Calculated properties

According to r2SCAN, interstitial Si in wurtzite GaN (P63mc) (charge +2) (remark: its structure depends on the supercell's size) has a dNN(Si–N) of 1.77 Å, a Si–N stretching force constant for the nearest N atom of 13.7 eV/Å², an interatomic distance r(Si–N) to the 2nd through 3rd closest N atoms of 1.79 Å, a radial force constant kr between Si and each of the 2nd to 3rd closest neighbouring N atoms of 12.2 eV/Å², a dNN(Si–Ga) of 2.21 Å and a Si–Ga stretching force constant for the nearest Ga atom of 15.3 eV/Å².